Task: estimate the RPA@r²SCAN result for Al3GaO4 in P1, no. 1.
Answer: energy of formation -2.48 eV/atom

Task: estimate the PET-OMat-S (machine-learned potential) result for InGa3Al2P6 in P3m1, no. 156.
Answer: energy of formation -0.44 eV/atom

Task: estimate the r²SCAN result for Sn2Ge4Se2TeS3 in Cm, no. 8 (remark: doubtful: it relaxed to a cell whose proportions differ from the given one's by over 8%).
Answer: energy of formation -0.21 eV/atom

Task: estimate the MACE-MPA-0 (machine-learned potential) result for TiCu4Al3 in I4/mmm, no. 139.
Answer: energy of formation -0.24 eV/atom

Task: estimate the PBEsol result for CaPtSiGe2 in I4mm, no. 107.
Answer: energy of formation -0.64 eV/atom

Q: What does optB88-vdW give for Sn7C in Pm, no. 6?
A: The energy of formation is 0.38 eV/atom.

Q: What does SevenNet-0 (machine-learned potential) give for In3Ga2As2P3 in R3m, no. 160?
A: The energy of formation is -0.25 eV/atom.

Q: What does PBEsol give for BaCa3ZnAg in Imm2, no. 44?
A: The energy of formation is -0.15 eV/atom.

Task: estimate the rSCAN result for CsCl-type FeSi.
Answer: energy of formation -0.21 eV/atom
In experiments on FeSi (FeSi type, P213), the formation enthalpy is -19.2 kcal/mol, or -0.416 eV/atom.

Q: What does LDA give for ZrVSn in I4/mmm, no. 139 (remark: doubtful: it includes the strain energy of another functional's geometry)?
A: The energy of formation is -0.30 eV/atom.

Q: What does PBEsol give for Mn4SSe3 in Cm, no. 8 (remark: not the ground state)?
A: The energy of formation is -0.20 eV/atom.

Task: estimate the r²SCAN+D3(BJ) result for GaBr2Cl in P1, no. 1.
Answer: energy of formation -1.17 eV/atom